{"compound": "amorphous SiO2 surface bearing 4.1 OH groups per nm²", "system": "reaction O-H* + SiH3Me → O-SiH2Me* + H2 (SiH3Me = methylsilane), 1.45 nm² surface unit cell", "method": "r²SCAN+rVV10", "remark": "one patch of a glass that a learned potential made; the slab has a lower form", "d(Si–O) of the new bond in the product [Å]": 1.67, "d(H–O) of the new bond in the product [Å]": 0.97}
{"compound": "(110) surface of silicon with every outermost atom terminated by a single hydrogen atom", "system": "etch step (*Si)(*SiH)2Si(OH) + H2O(g) + NH3(g) → (*Si)(*SiH)Si(OH)2 + *SiH2 + NH3(g) (H2O breaking the Si-Si chain bond, with NH3 as the proton's relay), 1.25 nm² supercell", "method": "r²SCAN+rVV10", "d(Si–O) of the new bond in the product [Å]": 1.66, "d(Si–H) of the new bond in the product [Å]": 1.48}
{"compound": "a-Si2N2O with NH2, OH and NH surface densities of 1.7, 3.4 and 3.4 nm⁻²", "system": "reaction O-H* + SiH3Cl → O-SiH3* + HCl, 1.18 nm² surface unit cell", "method": "r²SCAN+rVV10", "remark": "its edge-sharing tetrahedra may be unusually reactive; one patch of a glass that a learned potential made; the slab has a lower form", "d(Si–O) of the new bond in the product [Å]": 1.62}
{"compound": "α-Al2O3(0001), hydroxylated, 15.3 bridging OH groups/nm²", "system": "reaction O-H* + SiH4 → O-SiH3* + H2 (first ligand exchange), surface cell area 1.37 nm²", "method": "r²SCAN+rVV10", "d(Si-O) of the new bond, product [Å]": 1.69}
{"compound": "Si0.5Ge0.5(100)-(2×1) with its dimer atoms each bearing one H", "system": "etch step (*Ge)(*GeH)(*Si)SiH + H2O2(g) → (*Ge)(*Si)SiH(OH) + *GeH(OH) (H2O2 breaking the Si-Ge dimer bond), bonded neighbors of one Si in the initial state: H (1.49 Å), Si (2.36 Å), Ge (2.40 Å), Ge (2.45 Å), lateral cell area 1.22 nm²", "method": "r²SCAN+rVV10", "remark": "one random arrangement of the alloy", "bond length of the newly formed Si–O bond in the product state [Å]": 1.63, "bond length of the newly formed Ge–O bond in the product state [Å]": 1.83}
{"compound": "amorphous Si3N4 with 4.3 NH2 and 4.3 NH per nm²", "system": "etch step (*N)2(*NH)SiF + H2O(g) → (*N)(*NH)SiF(OH) + *NH (H2O breaking the Si-N back bond (to *N)), at the Si that starts bonded to F at 1.61, N at 1.70, N at 1.78 and N at 1.82 Å, whose 1.82 Å bond breaks, 1.16 nm² cell", "method": "r²SCAN+rVV10", "remark": "its edge-sharing tetrahedra may be unusually reactive; one patch of a glass that a learned potential made; one site of one small amorphous model; the surface is metastable, as it has a lower form", "d(Si–O) of the new bond in the product [Å]": 1.63, "d(N–H) of the new bond in the product [Å]": 1.02}